- (101) L10 NiFe surface, film 10.3 angstroms in thickness: r2SCAN+rVV10 vacuum work function 5.02 eV
- MgGeO2 (Pm): PBEsol atomic volume 13.9 Å³/atom